First-principles data

formula & space group & functional & shear modulus μ [GPa] & elastic modulus (E) [GPa] \\
\hline
LaYIr$_4$P$_4$ & P4mm, tetragonal & r2SCAN & 83 & 217 \\
BaB$_2$O$_3$F$_2$ & P2$_1$, monoclinic & r2SCAN & 61 & 151 \\
Ti$_5$SnBS$_3$ & P6$_3$mc, hexagonal & PBE & 91 & 222 \\
MgAu$_3$ & Pmmn, orthorhombic & r2SCAN & 29 & 81 \\